Computed values

Calculations on InNiSb (F-43m) with r²SCAN yield a cell volume per atom of 20.0 Å^3/atom.

Calculations on Fe4W (Fmmm) with r2SCAN+rVV10 yield a magnetic moment per atom of 1.80 Bohr magnetons per atom.

With r²SCAN, we obtain for La2AlGe (Amm2) a lowest zone-centre optic mode frequency (negative when imaginary) of 89.03 cm⁻¹.

With r2SCAN+D3(BJ)-ATM, we obtain for Nb2CaO6 (C2/m) a calculated minimum direct energy gap of 4.186 eV.

With AM05, we obtain for GaCuPtIr (F-43m) a mean density of states in a window of roughly ±0.2 eV centred on EF of 0.358 states/eV per atom and a ⟨vF⟩ of 5.986 10⁵ m/s.

With revTPSS, we obtain for ordered CuS0.5Te0.5 (R3m) a mean density of states in a window of roughly ±0.2 eV centred on EF of 0.791 states/eV per atom and a ⟨vF⟩ of 4.658 10⁵ m/s.

With GW (G0W0 from r2SCAN), we obtain for Ca4Se2BrCl3 (Cm) a calculated minimum direct energy gap of 5.727 eV.

With r²SCAN, we obtain for NbTiHfGe (P4mm) a mean density of states in a window of roughly ±0.2 eV centred on EF of 0.712 states/eV per atom and a ⟨vF⟩ of 3.455 10⁵ m/s.

Calculations on NbCdI4 (C2/m) with r2SCAN+D3(BJ) (remark: doubtful: the cells may be in different spin or electronic states, so their differences needn't come from the stated change) yield a lowest zone-centre optic mode frequency (negative when imaginary) of 47.63 cm⁻¹.

With HSE06+D3, we obtain for CaN2Cl2 (C2/m) (+1.6% isotropic strain within the (001) plane) (remark: without LO-TO splitting) a highest-frequency Γ mode without LO–TO splitting of 2552 cm⁻¹.

With r²SCAN, we obtain for PdNi2Ge (P4/mmm) a cell volume per atom of 12.3 Å^3/atom.

Calculations on PtPdSi (F-43m) with BLYP yield a mean density of states in a window of roughly ±0.2 eV centred on EF of 0.499 states/eV per atom and a ⟨vF⟩ of 6.379 10⁵ m/s.

Calculations on Zn2CdSeTe2 (Imm2) with DD-RSH-CAM yield a calculated minimum direct energy gap of 2.214 eV.

With GGA-PBEsol, we obtain for Ga3In4P3As4 (R3m) (remark: without LO-TO splitting) a highest-frequency Γ mode without LO–TO splitting of 353 cm⁻¹.

Calculations on ZnCu3O4 (Pm-3m) with RPA@r2SCAN yield an E_f of -0.81 eV atom⁻¹.

With HSE, we obtain for L12 PtFe3 (-1.2% isotropic strain within the (110) plane) (remark: doubtful: the cells may be in different spin or electronic states, so their differences needn't come from the stated change) a ΔE vs. the undeformed cell of -49.82 meV per atom and an average in-plane stress (σxx + σyy)/2 (tensile > 0) of 1.328 GPa.

With r²SCAN, we obtain for Li2AcAlSe3S (Cm) a lattice parameter a of 7.917 Å, a b lattice parameter of 9.796 Å, a unit-cell parameter c of 6.208 Å, a volumetric mass density of 4.789 g/cm³, an average nearest-neighbor distance of 2.470 Å and a conventional unit cell angle β of 129.3 degrees.

Calculations on ScZr2MgN (P4/mmm) (on the lattice of ScZr2ZnN) with SG4 yield a mean density of states in a window of roughly ±0.2 eV centred on EF of 0.449 states/eV per atom.

With r²SCAN, we obtain for Sc4ZnCdO8 (F-43m) a cell volume per atom of 12.5 Å^3/atom.

With r²SCAN, we obtain for CaSWO6 (P3) a calculated minimum direct energy gap of 3.402 eV.

With r2SCAN-L, we obtain for In3GaP2As2 (Amm2) (+1.12% shear strain between [100] and [010]) a ΔE vs. the undeformed cell of 0.220 meV per atom and a shearing stress of 0.235 GPa.

With EAM (force field), we obtain for AuFe4Zr (F-43m) a polycrystalline longitudinal sound velocity of 5.514 km/s, a polycrystalline transverse sound velocity of 2.823 km/s and a Debye temperature derived from elastic moduli of 396.0 K.

Calculations on PbSn3Ba2O6 (P1) with r²SCAN (remark: doubtful) yield an effective mass of electrons of 0.65 m0.

With AM05, we obtain for AlCo2Mn (Fm-3m) a magnetic moment per atom of 1.01 Bohr magnetons per atom. Experiment gives it a saturation moment per atom of 1 μB.

With MACE-MPA-0 (machine-learned potential), we obtain for KInCl3 (R3) an E_f of -1.54 eV atom⁻¹.

With DFT-LDA, we obtain for GaMgN (P4/nmm) a cell volume per atom of 12.3 Å^3/atom.

Calculations on Ba4PBiO (I4mm) with GGA-PBEsol yield an E_f of -1.50 eV atom⁻¹.

With CAM-B3LYP, we obtain for ordered MgS0.5Te0.5 (P3m1) a calculated minimum direct energy gap of 5.068 eV.

Calculations on Hf2TaV3N6 (R32) with GGA-PBEsol yield a mean density of states in a window of roughly ±0.4 eV centred on EF of 0.432 states/eV per atom, a shear modulus (VRH average) of 171.2 GPa, a VRH-averaged elastic modulus E of 434.1 GPa, an elastic constant C11 of 547.4 GPa, an elastic constant C12 of 184.0 GPa and an elastic constant C13 of 175.7 GPa.

With GGA-PBEsol, we obtain for Mg4SiGe3N8 (P1) an E_f of -0.82 eV atom⁻¹.

Calculations on NbGaBa2O6 (Fm-3m) with r²SCAN (remark: doubtful) yield a directionally averaged hole effective mass (harmonic mean) of 1.318 m0.

Calculations on BeMgGe2As4 (I-4) with PET-OMAD-S (machine-learned potential) (remark: without LO-TO splitting) yield a highest-frequency Γ mode without LO–TO splitting of 486 cm⁻¹.